DFT results

r2SCAN+rVV10 gives monoclinic Mg4Si2O7(OH)2·H2O (010) in Cm, #8 a surface energy per unit area of 1.20 J/m^2.